Calculated properties

[HSEsol] Mg2Pt3O8 (space group R-3m), (0001) surface, 14.5 Å film: ionization energy = 8.18 eV